crystal & symmetry & system & method & remark & unit-cell parameter a [Å] & unit-cell edge length c [Å] & average bond length at the dopant site (6 nearest neighbors) [Å] & change in cell volume per atom [%] \\
\hline
Li2CrO2F & P-3m1, #164 & point defect Hg_Li, 1 in 8 & r2SCAN & not the ground state & 2.969 & 7.530 & 2.409 & 11.71 \\